[r2SCAN on r2SCAN+rVV10 geometries] amorphous SiO2 of low density, reaction Si-O + H2O → Si-OH + H-O of one molecule with one Si-O bond, at the bond with the lowest transition state found (remark: barely checked against measurements; the glass is a bond-switching model; probably about 0.2 eV too low, to judge by coupled cluster on molecules): activation barrier ΔE‡ referenced to the molecule's most stable precursor state at the bond = 0.95 eV